formula; space group; case; method; remark; result
3R-MoS2; -; B interstitial (B_i), using elemental reference phases for the atomic chemical potentials; HSE; "a lower state may be missing; not checked against measurements"; "formation energy ΔEf with the Fermi level at the center of the bandgap 3.44 eV; thermodynamically stable charge state at EF = E_VBM + Eg/2 -1 e; formation energy E_f of the defect with charge +1 for a Fermi level at the top of the valence band 3.05 eV; formation energy E_f of the defect with charge 0 for a Fermi level at the top of the valence band 3.54 eV; formation energy E_f of the defect with charge -1 for a Fermi level at the top of the valence band 4.10 eV"
polar Pca2₁ phase of HfO2 with 3.12 cat.% Ca and compensating vacancies on 1.56% of O sites; -; (111) film, -2% biaxial strain, Hf31CaO63 SQS cell, single domain, axis 1 = long axis, axis 3 ∥ P (fluorite reference); r²SCAN; not checked against measurements; "elastic constant C11 423 GPa; elastic constant C22 415 GPa; elastic constant C33 407 GPa; elastic constant C23 141 GPa; elastic constant C13 135 GPa; elastic constant C12 172 GPa"
reaction W(CO)5(OH2)(g) → W(CO)4(OH2)(g) + CO(g); -; -; r²SCAN-D4//ωB97X-D3(BJ); not checked against measurements; bond dissociation energy (BDE) at 0 K 1.86 eV
a-SiN:H with 20 at.% H (Si44N62H26 model); -; one Ne atom; rev-vdW-DF2 on r²SCAN+rVV10 geometries; "not checked against measurements; the glass is a bond-switching model; in some cells the barrier is only a lower bound for its path, or the top is approximate, as no saddle converged"; "median permeation activation energy EP (5 cells, maximum along the most favorable pathway through the glass, measured from the free gas) 1.28 eV; activation energy for diffusion, from the most stable site to the top of the easiest path through the glass (median of 5 cells) 1.16 eV"
the aqueous cleavage of the Si-O bond of Si(CH3)(OH)2-OSi(OH)3 (a cluster model of a low-k organosilicate) by acid hydrolysis with H3O⁺; -; 3 further explicit waters, etchant at 1 mol/L, associative path; LC-ωPBE-D3(BJ)/SMD//B3LYP-D4; "this method missed its lab check; probably too high, as the hydronium must stay beside the bond"; "Gibbs energy of activation at 25 °C taken as the largest increase from the reactants or any preceding minimum 102.7 kJ mol⁻¹; log10 of the pseudo-first-order Eyring rate constant per bond in s⁻¹ at 25 °C and 1 mol/L etchant -5.2"
the gas-phase reaction CuCl(PEt3) → CuCl + PEt3; -; -; a collision-limit estimate on r²SCAN-D4//PBE0-D3(BJ); not checked against measurements; "upper-bound log10 k(p→∞) at 200 °C, with k in s⁻¹ -10.6; upper-bound log10 k(p→∞) at 300 °C, with k in s⁻¹ -5.6; upper-bound log10 k(p→∞) at 400 °C, with k in s⁻¹ -2.0"
gaseous W(tBu)F5⁻; -; doublet, anion of: (tert-butyl)pentafluorotungsten; ωB97X-D3(BJ); -; "distance from central W to ligand C 2.202 Å; shortest centre–ligand W–F bond distance 1.867 Å; max. central atom-ligand distance d(W-F) 1.966 Å; smallest C–W–F bond angle 82 deg; largest C–W–F bond angle 165 deg; F-W-F bond angle (min.) 83 deg"
LiPdIn2; Fm-3m, No. 225; r2SCAN-optimized geometry; r²SCAN + Boltzmann transport with a constant mean free path; this method missed its lab check; "effective carrier density derived from the magnitude of the averaged Hall coefficient at 295 K 3.73 ×10²² cm⁻³; Hall mobility per nanometre of carrier mean free path (T = 295 K) 1.38 cm²/(V s)"
amorphous ternary oxide containing indium and zinc in a mole ratio of 1 to 5; -; "9 non-hydroxyl O atoms (those within 4 Å of the defect) at interstitial H (charge -1; as a hydroxyl; nearest metals Zn at 2.3 Å, Zn at 2.4 Å, Zn at 2.4 Å, Zn at 2.5 Å and In at 2.8 Å)"; r²SCAN; "not checked against measurements; a learned potential made the glass; it may ionize in a larger cell; metals trap two of the electrons, and in HSE06 such forms are almost never as stable as charge +1; without the cell's charged background, about 0.2 eV higher per unit of positive charge"; average O 1s XPS binding-energy shift (initial-state approximation, referenced to the same atoms without the defect) -0.14 eV
Ga-site Ti near the a-HfO2/a-InGa3Zn2O8 interface; -; 3.0 Å into the a-InGa3Zn2O8 from interface 1; r²SCAN; "one site in one model; shallow levels aren't counted"; stable charge state q for any EF in the a-InGa3Zn2O8 gap 1 e
CrB-type ZrAl; -; at the r2SCAN equilibrium geometry, lattice constants ordered a < c < b; HSE; -; "specific Sharvin conductance, (001) plane 0.399 ×10¹⁵ S/m²; specific Sharvin conductance, (100) plane 0.809 ×10¹⁵ S/m²; specific Sharvin conductance, (010) plane 0.386 ×10¹⁵ S/m²; specific Sharvin conductance, (110) plane 0.784 ×10¹⁵ S/m²; specific Sharvin conductance, (101) plane 0.708 ×10¹⁵ S/m²; specific Sharvin conductance, (011) plane 0.399 ×10¹⁵ S/m²"
unpassivated silicon (100) in the p(2×2) tilted-dimer structure; -; Si atom (bonded to 3 Cl and Si) of intact adsorbed Si2Cl6, coverage = 0.85/nm2; PBEsol ΔSCF on r²SCAN+rVV10 geometries; "not checked against measurements; at best metastable, as a reacted form is lower; less sure, as electrons probably drifted into a level that the hole pulls down"; Si 2p3/2 binding energy minus that of Si bonded to 3 Cl and Si in gaseous Si2Cl6 -2.11 eV